First-principles data

1. rhombohedral magnesium cobalt nickel oxide MgCoNi3O8 (R-3m, #166), (11-20) biaxial strain, ε = +3%: PET-OMAD-S (machine-learned potential) energy relative to the unstrained cell 11.74 meV/atom, mean in-plane stress, positive in tension 5.950 GPa